FePdRhGe (F-43m) by r²SCAN -> enthalpy of formation -0.25 eV per atom